Within a learned potential, hexagonal Au2ZnGa2 (space group P63/mmc) is found to have a height above the crystal of the lowest other structure that a search finds, as a learned potential, and not DFT, relaxes both of 1 meV per atom.